Calculated properties

We ran r2SCAN ΔSCF on r2SCAN+rVV10 geometries on a surface Al atom (bonded to 3 N, and to N of the adsorbate; 0.1 Å above the adsorbate-free surface's top heavy atom; one of 2 alike) beside intact adsorbed Hf(NMe2)4 on bare AlN (10-10) substrate (coverage 0.59 per nm²) (remark: its lab check passed, but had no case like this; partly dissociated, with a bond stretched by over 18%; its calibration, in a metal, may not carry over) and found that its core-level Al 2p3/2 binding energy (from the vacuum level of the adsorbate-free surface, calibrated to one measured line) is 77.40 eV.